{"formula": "CH3-terminated amorphous SiO2 (4.1 Si-CH3 nm⁻²)", "case": "C atom (in C2H6Ga; bonded to 3 H and Ga; one of 2 alike) of reacted GaMe3 (split into C2H6Ga (on O) and CH3 (on Si)), coverage 0.69 per nm²", "xc": "PBEsol ΔSCF on r2SCAN+rVV10 geometries", "remark": "its lab check passed, but had no case like this; one small patch, and a learned potential made the glass; other products may be lower", "core-level C 1s binding energy (from the vacuum level of the adsorbate-free surface, calibrated to one measured line) [eV]": 289.44}
{"formula": "bare Ru(0001) surface", "case": "C atom (bonded to 3 H and Ga, and to Ru of the surface; one of 3 alike) of intact adsorbed GaMe3, coverage 0.99 per nm²", "xc": "r2SCAN ΔSCF on r2SCAN+rVV10 geometries", "remark": "its lab check passed, but had no case like this; at best metastable, as a reacted form is lower", "core-level C 1s binding energy (from the Fermi level, calibrated to one measured line) [eV]": 283.41}